Compound, Space group, System, Theory, Result
Sc2FeZn4Ge2, I4/mmm, no spin, r²SCAN, N(E) within ~0.4 eV of E_F 0.498 states/eV per atom; E − E_FM (reference started ferromagnetic) 1023 meV per Fe atom
W6Mo3Cr3C7N5, P1, "+1% biaxial strain in the (001) plane, other dimensions held", r2SCAN+SOC, N(E) within ~0.4 eV of E_F 0.341 states/eV per atom